Task: estimate the r²SCAN result for orthorhombic ScRh2Sb2 (Pmmn, no. 59).
Answer: shortest Sc–Rh bond length 2.61 angstrom and shortest Rh–Sb bond length 2.69 angstrom

Task: estimate the r²SCAN+rVV10 result for rhombohedral La8SnBi3Te4 (R-3m, no. 166).
Answer: shortest La–Sn bond length 3.22 angstrom, shortest La–Bi bond length 3.26 angstrom and shortest La–Te bond length 3.28 angstrom

Task: estimate the r²SCAN result for Y2NbFeSi2 (P-4m2).
Answer: shortest Fe–Si bond length 2.60 angstrom, shortest Nb–Si bond length 2.60 angstrom and shortest Y–Si bond length 2.95 angstrom

Task: estimate the r²SCAN+rVV10 result for rhombohedral Ba2CuAl (R3m, no. 160).
Answer: shortest Cu–Al bond length 2.60 angstrom, shortest Ba–Al bond length 3.41 angstrom and shortest Ba–Cu bond length 3.41 angstrom

Q: What does r²SCAN+rVV10 give for trigonal CsTlMgBr6 (P312, no. 149)?
A: The shortest Mg–Br bond length is 2.67 angstrom, the shortest Tl–Br bond length is 2.76 angstrom and the shortest Cs–Br bond length is 3.57 angstrom.

Task: estimate the r²SCAN+rVV10 result for monoclinic TlBiCl4 (C2/c, no. 15).
Answer: shortest Bi–Cl bond length 2.61 angstrom and shortest Tl–Cl bond length 3.16 angstrom

Q: What does r²SCAN give for hexagonal K3Nb3O6(BO3)2 (P-62m, no. 189)?
A: The shortest B–O bond length is 1.37 angstrom, the shortest Nb–O bond length is 1.94 angstrom and the shortest K–O bond length is 2.79 angstrom.

Q: What does r²SCAN+rVV10 give for Cs3CeEr3Se8 (R-3m)?
A: The shortest Er–Se bond length is 2.84 angstrom, the shortest Ce–Se bond length is 2.86 angstrom and the shortest Cs–Se bond length is 3.58 angstrom.

Q: What does r²SCAN give for tetragonal Li2EuScF8 (I-4, no. 82)?
A: The shortest Li–F bond length is 1.88 angstrom, the shortest Sc–F bond length is 2.11 angstrom and the shortest Eu–F bond length is 2.28 angstrom.

Task: estimate the r²SCAN result for orthorhombic NbV5Fe6 (Cmmm, no. 65).
Answer: shortest V–Fe bond length 2.52 angstrom and shortest Nb–Fe bond length 2.60 angstrom

Q: What does r²SCAN+U give for tetragonal Cs3U2SCl10 (I4/mmm, no. 139)?
A: The shortest U–S bond length is 2.55 angstrom, the shortest U–Cl bond length is 2.60 angstrom and the shortest Cs–Cl bond length is 3.73 angstrom.

Task: estimate the r²SCAN result for LiLa2AgO2S2 (P-4m2).
Answer: shortest La–O bond length 2.37 angstrom, shortest Ag–S bond length 2.57 angstrom and shortest Li–S bond length 2.57 angstrom